Computed values

With r²SCAN, we obtain for hexagonal Au2Ba [P6/mmm] a calculated density of 10.36 g/cm³, a formation energy ΔEcp relative to the most competing phases of -64 meV per atom, an E_coh of 3.76 eV per atom and a density of states at the Fermi level of 0.29 per eV per atom. With DD-r²SCANH with spin-orbit coupling, we obtain for Ba4ZrO6 [R-3c] a computed energy gap of 5.50 eV. Calculations on orthorhombic V2GdO4 [Imma] with HSE yield a computed direct gap Eg^dir of 1.35 eV, a calculated density of 6.68 g/cm³ and a formation energy ΔEcp relative to the most competing phases of 63 meV per atom. Calculations on a H_i center in monoclinic In3BiS4 [Cc] with r²SCAN+rVV10, against HSE06's band edges yield a defect formation energy of interstitial hydrogen in the +1 charge state for EF at the top of the valence band of -0.02 eV. With r²SCAN+U, we obtain for tetragonal IrNiLiF6 [P4_2nm] a formation enthalpy of -2.19 eV per atom. With r²SCAN+rVV10, we obtain for monoclinic Sn4(CO3)Br6·H2O [P2_1/m] a calculated density of 4.78 g/cm³, a formation energy ΔEcp relative to the most competing phases of 71 meV per atom and an E_coh of 3.78 eV per atom. With QSGW, we obtain for Ag2CdSnTe3S [Cm] a computed energy gap of 0.98 eV. Calculations on the (10-1) surface of monoclinic NiFe8 [C2/m] with r²SCAN yield an E_vac − EF of 3.88 eV. Calculations on the (110) surface of tetragonal Fe8Mn [I4/mmm] with r²SCAN yield an E_vac − EF of 4.64 eV. Calculations on monoclinic HgLa2O2S2 [C2/m] with HSE yield a computed direct gap Eg^dir of 3.66 eV and a computed band gap with SOC of 3.13 eV. Calculations on rhombohedral Pt2Y3 [R-3] with r²SCAN+rVV10 yield a calculated density of 9.07 g/cm³, a formation energy ΔEcp relative to the most competing phases of 10 meV per atom, an E_coh of 6.14 eV per atom and a density of states at the Fermi level of 1.00 per eV per atom. Calculations on orthorhombic In9Ag2Sr3 [Immm] with r²SCAN yield a modulus of rigidity (G) of 27 GPa and a Young's modulus E of 68 GPa. Calculations on a Ga_O center in orthorhombic GaO [Imm2] with r²SCAN, against HSE06's band edges yield a donor CTL below the CB minimum of 0.66 eV, an acceptor ionization energy ΔEA from the valence band edge of 2.15 eV and a deepest defect energy level (above the VBM or below the CBM, whichever is closer) of 0.66 eV. Calculations on monoclinic V3AlO9 [C2/c] with r²SCAN+U yield a bulk modulus of 49 GPa. Calculations on orthorhombic Zr2LuN3 [Immm] with r²SCAN yield a V/N of 12.4 Å³/atom. With r²SCAN+rVV10, we obtain for the (010) surface of Mn2VO5 [Pnma] an ionisation energy of 5.51 eV. Calculations on orthorhombic Cu2SiSe3 [Imm2] with r²SCAN yield a magnetic moment of 0.00 μB per atom. Calculations on monoclinic Co2Fe5 [C2/m] with r²SCAN yield a modulus of rigidity (G) of 102 GPa and a Young's modulus E of 260 GPa. With GGA-PBEsol, we obtain for orthorhombic GaY6S4 [Cmcm] a formation enthalpy of -1.73 eV per atom. With a hydrogen-like model (on r²SCAN's band mass), we obtain for a Cu_i center in tetragonal ordered Mg0.5Zn0.5S [P-4m2] (remark: a hydrogen-like estimate) a donor level below the CBM (HSE06) of 0.06 eV and a HSE06 ionization energy of the deepest defect level, measured from the nearer band edge of 0.06 eV. Calculations on AgBi5S8 [F-43m] with r²SCAN+rVV10 yield a magnetic moment of 0.00 μB per atom. Calculations on the (101) surface of tetragonal Sc5Si4 [P4_12_12] with r²SCAN yield an E_vac − EF of 4.22 eV. With r²SCAN, we obtain for a dilute solid solution of cobalt in rhombohedral HfYN2 [R-3m] a solution enthalpy ΔH_sol of cobalt of 1.67 eV, an enthalpy of solution of Co at saturation of 1.67 eV and a relaxation volume of the Co solute of -5.6 Å³. With r²SCAN+D4, we obtain for TiSe3 [P21/m] a barrier height for layer gliding of 1.82 meV/Å^2 and a sliding energy barrier (higher value if there are two interlayer gaps) of 1.82 meV/Å^2. With RPBE, we obtain for the (001) surface of Sc12ZrAl3 [P4/mmm] a DFT-RPBE adsorption energy E_ads of N of -3.30 eV. Calculations on Pr6GeN4 [Cmcm] with r²SCAN yield a V/N of 20.7 Å³/atom. With r²SCAN+rVV10, we obtain for monoclinic ordered Bi2Se0.5S2.5 [P2_1/m] a modulus of rigidity (G) of 19 GPa and a Young's modulus E of 48 GPa. Calculations on orthorhombic Ga2Au3Y [Imma] with r²SCAN yield a calculated density of 11.79 g/cm³, a formation energy ΔEcp relative to the most competing phases of 140 meV per atom, an E_coh of 3.77 eV per atom and a density of states at the Fermi level of 0.39 per eV per atom. With the study of doping limits (r²SCAN+rVV10, against HSE06's band edges), we obtain for tetragonal In2AgAsTe2 [I-4m2] an n-type pinning energy below the CBM of -0.147 eV and a VBM-referenced Fermi energy at the hole-doping limit of 0.02 eV. Calculations on monoclinic ZrLi2S3 [C2/m] with r²SCAN+rVV10 yield a magnetic moment of 0.00 μB per atom. Calculations on the (013) surface of orthorhombic Zn11La3 [Immm] with r²SCAN+rVV10 yield an E_vac − EF of 3.12 eV. Calculations on the (0001) surface of hexagonal In2Pt3 [P6_3/mmc] with r²SCAN yield an E_vac − EF of 4.78 eV.